{"compound": "BaCa2ScTi2O9", "space_group": "P-3m1", "method": "HSE06", "remark": "doubtful: the cell and its end members may not have kept one structure", "Ba3ScTi2O9–Ca3ScTi2O9 mixing energy (P-3m1 endmembers as reference) [meV/atom]": 14.89}
{"compound": "Ba2CaScTi2O9", "space_group": "P-3m1", "method": "PBEsol", "remark": "doubtful: the cell and its end members may not have kept one structure", "Ba3ScTi2O9–Ca3ScTi2O9 mixing energy (P-3m1 endmembers as reference) [meV/atom]": 5.137}